DFT results

- BaAu3Ge, (100) film, about 12 Å thick (on the ordered crystal's own axes): r2SCAN calculated bandgap 0.0 eV
- B4 Ba1 Pt4 (I4/m), (001) face, slab thickness = 3.5 Å: PBEsol calculated bandgap 0.0 eV
- BaSr3Pd (I4mm), (100) surface, 9.1 Å film: HSE06 calculated bandgap 0.0 eV
- Hf3 S6 Se2 Ti1 (Cm), two-dimensional crystal, 1L: SCAN+rVV10 calculated bandgap 0.7 eV
- Al2 Mn2 V3 (R-3m), (10-11) face, slab thickness = 3.5 Å: PBEsol calculated bandgap 0.0 eV
- alpha-cristobalite GeO2 (P41212), (101) surface, 4.1 Å film: HISS calculated bandgap 6.5 eV [experimental value: bulk GeO2 (rutile, P42/mnm): optical gap = 5.35 eV (direct-allowed transition)]
- Mg4Cu5Zn (P4/mmm): PBEsol calculated bandgap 0.0 eV
- Co1 Cu3 Ni1 (R3m), (11-20) face, slab thickness = 7.4 Å: HISS calculated bandgap 0.0 eV
- In1 Ru4 Sc5 (P4/mmm), (110) face, slab thickness = 9.1 Å: HSE06 calculated bandgap 0.0 eV
- Sc3SeS2 (Immm), (100) surface, 5.5 Å film: HSE06 calculated bandgap 0.0 eV
- Al3 Mo1 O12 W2 (C2/m): SCAN calculated bandgap 0.0 eV
- Al1 Ge1 Ta4 (I422), (100) face, slab thickness = 12.5 Å: SOGGA calculated bandgap 0.0 eV
- Sc4IrCu2In (R-3m), (11-20) surface, 4.6 Å film: PBEsol calculated bandgap 0.0 eV
- As1 Rh1 Sr1 (P2$_1$3), (001) face, slab thickness = 9.7 Å: HISS calculated bandgap 0.0 eV
- As2 La1 Li3 (P-3m1), (10-10) face, slab thickness = 7.5 Å: HSE06 calculated bandgap 1.0 eV
- ordered SnS$_{1.5}$Se$_{0.5}$ (C2/m), two-dimensional crystal, 2 monolayers: HSE06+D3 calculated bandgap 1.9 eV